DFT results

crystal, symmetry, system, theory, unit-cell parameter a [Å], unit cell dimension c [Å], ρ_calc [g/cm^3], average nearest-neighbor distance [Å], smallest first-neighbour distance of sulfur [Å], d_max from S to its first coordination shell [Å]
rhombohedral Mo6SbS8, No. 148, +1.5% biaxial strain in the (0001) plane, DFT-r2SCAN, 9.389, 11.14, 5.585, 2.430, 2.397, 2.634